Calculated properties

Calculations on a (001)-oriented surface of AuZr (P4/nmm) (12.6 Å thick) with PBEsol yield a density of states within about 0.2 eV of the Fermi level of 0.754 states/eV per atom.
With LDA, we obtain for a (11-20)-oriented surface of KS<sub>2</sub>Ti (R3m) (3.5 Å thick) (remark: doubtful: the cell's symmetry or starting geometry may have kept it from a lower structure) a density of states within about 0.2 eV of the Fermi level of 1.267 states/eV per atom.
With PBEsol, we obtain for the (110) surface of VO2 (Cmcm) (9.3 Å film) a density of states within about 0.2 eV of the Fermi level of 0.481 states/eV per atom, a spin polarisation near the Fermi level of 99.53 % and a largest spin moment on one atom of 1.025 μB.
Calculations on the (100) surface of Ag2Cu7 (C2/m) (10.4 Å film) with r2SCAN yield a density of states within about 0.2 eV of the Fermi level of 0.285 states/eV per atom.
Calculations on the (11-20) surface of SrPd2In (P63/mmc) (9.2 Å film) with r2SCAN (remark: doubtful) yield a density of states within about 0.2 eV of the Fermi level of 0.394 states/eV per atom.
Calculations on a (100)-oriented surface of BaGe<sub>3</sub>Pd (I4mm) (6.8 Å thick) with r2SCAN yield a density of states within about 0.2 eV of the Fermi level of 0.456 states/eV per atom.
Calculations on the (001) surface of Pd6AuZn2 (Fmmm) (12.0 Å film) with r2SCAN yield a density of states within about 0.2 eV of the Fermi level of 0.547 states/eV per atom.
With r2SCAN, we obtain for a slab cut parallel to the (110) plane of InTa<sub>3</sub> (approximately 7 Å thick) a density of states within about 0.2 eV of the Fermi level of 0.833 states/eV per atom.
Calculations on a (001)-oriented surface of Rh<sub>8</sub>Sn (I4/mmm) (5.8 Å thick) with r2SCAN (remark: doubtful) yield a density of states within about 0.2 eV of the Fermi level of 1.698 states/eV per atom.
Calculations on a tetragonal HoRu2Si2(100) slab (I4/mmm, #139) (slab thickness = 4.1 Å) with PBEsol (remark: doubtful) yield a density of states within about 0.2 eV of the Fermi level of 1.596 states/eV per atom and a spin polarisation near the Fermi level of -42.58 %.
With optB88-vdW, we obtain for a (10-10)-oriented surface of AlB<sub>6</sub>Hf<sub>2</sub> (P6/mmm) (9.2 Å thick) a density of states within about 0.2 eV of the Fermi level of 0.360 states/eV per atom.
Calculations on a (100)-oriented surface of AgHfZn (P4/nmm) (7.8 Å thick) with r2SCAN yield a density of states within about 0.2 eV of the Fermi level of 0.798 states/eV per atom.
Calculations on La5NS4 (R-3m) with PBEsol yield a density of states within about 0.2 eV of the Fermi level of 0.476 states/eV per atom, a shear modulus (Hill average) of 45.85 GPa, a Young's modulus (Hill average) of 118.7 GPa, an elastic constant C11 of 148.4 GPa, an elastic constant C12 of 58.38 GPa and an elastic constant C13 of 78.31 GPa.
With r2SCAN, we obtain for a (11-20)-oriented surface of CoFe<sub>2</sub>Mn (P-6m2) (4.9 Å thick) a density of states within about 0.2 eV of the Fermi level of 0.779 states/eV per atom, a spin polarisation near the Fermi level of -52.86 % and a largest spin moment on one atom of 4.228 μB.
With HISS, we obtain for Mo<sub>2</sub>V<sub>3</sub> (R-3m) a density of states within about 0.2 eV of the Fermi level of 0.648 states/eV per atom.
Calculations on the (100) surface of LuCu2Si2 (I4/mmm) (7.7 Å film) with PBEsol (remark: doubtful) yield a density of states within about 0.2 eV of the Fermi level of 0.489 states/eV per atom.